Calculated properties

| crystal | symmetry | case | method | remark | result |
|---|---|---|---|---|---|
| CuPt-ordered In2PAs | - | -0.5% uniaxial strain along [0001] | PBE+D3(BJ) | - | energy relative to the unstrained cell 0.201 meV/atom; uniaxial stress, positive in tension -0.466 GPa |
| W2MoN3 | P3m1 | +2% biaxial strain in the (0001) plane, other dimensions held | PBE | doubtful | energy relative to the unstrained cell 15.71 meV/atom |
| Pb2HfNbO6 | P4/mmm, #123 | +1.5% biaxial strain in the (001) plane, other dimensions held | PBEsol | doubtful | energy relative to the unstrained cell 7.738 meV/atom |
| BaSrTi2O6 | P4/mmm | -2.4% uniaxial strain along [110] | LAK | - | energy relative to the unstrained cell 7.598 meV/atom; uniaxial stress, positive in tension -7.494 GPa |
| hexagonal nickel antimonide | - | -1.5% biaxial strain in the (0001) plane | PET-OMat-S (machine-learned potential) | - | energy relative to the unstrained cell 3.185 meV/atom; mean in-plane stress, positive in tension -2.064 GPa |
| 3C-silicon carbide | - | +2.4% uniaxial strain along [001], other dimensions held | RPBE | - | energy relative to the unstrained cell 6.958 meV/atom; uniaxial stress, positive in tension 8.883 GPa |
| alpha-LiFeO2-type lithium indium oxide | - | +3.6% biaxial strain in the (100) plane, other dimensions held | PET-OMat-S (machine-learned potential) | - | energy relative to the unstrained cell 16.96 meV/atom; mean in-plane stress, positive in tension 6.138 GPa |
| Zn5SSe2Te2 | R3m | +1.2% uniaxial strain along [11-20] | PET-MAD-S 1.6 (machine-learned potential) | - | energy relative to the unstrained cell 0.739 meV/atom; uniaxial stress, positive in tension 0.841 GPa |
| InNbO2Te2 | P2_1, #4 | -1% uniaxial strain along [001] | PET-OMat-S (machine-learned potential) | - | energy relative to the unstrained cell 0.373 meV/atom; uniaxial stress, positive in tension -0.460 GPa |
| B20 cobalt monosilicide | P2_13, #198 | +1% biaxial strain in the (001) plane | PBEsol | - | energy relative to the unstrained cell 2.703 meV/atom; mean in-plane stress, positive in tension 4.210 GPa |
| ThRu2 | Fd-3m | +1% biaxial strain in the (001) plane | r²SCAN | - | energy relative to the unstrained cell 0.086 meV/atom; mean in-plane stress, positive in tension 0.206 GPa |
| Hf2Zr3C5 | R-3m, #166 | -0.5% biaxial strain in the (10-10) plane | PET-OMat-S (machine-learned potential) | - | energy relative to the unstrained cell 0.943 meV/atom; mean in-plane stress, positive in tension -2.414 GPa |
| MgPbS2 | Pmmn, #59 | -1% uniaxial strain along [100] | MACE-MPA-0 (machine-learned potential) | - | energy relative to the unstrained cell 0.575 meV/atom; uniaxial stress, positive in tension -0.824 GPa |
| orthorhombic potassium niobate | - | +2% uniaxial strain along [100], other dimensions held | PET-OMAD-S+D3(BJ) (machine-learned potential) | - | energy relative to the unstrained cell 5.480 meV/atom; uniaxial stress, positive in tension 6.904 GPa |
| HZO | Pmmn, #59 | -0.5% uniaxial strain along [100] | PET-OMat-S+D3(BJ) (machine-learned potential) | - | energy relative to the unstrained cell 0.193 meV/atom; uniaxial stress, positive in tension -1.155 GPa |
| Tl8C4Te2SeS | R3m, #160 | -2% biaxial strain in the (11-20) plane | PET-OMat-S+D3(BJ) (machine-learned potential) | - | energy relative to the unstrained cell 6.017 meV/atom; mean in-plane stress, positive in tension -1.778 GPa |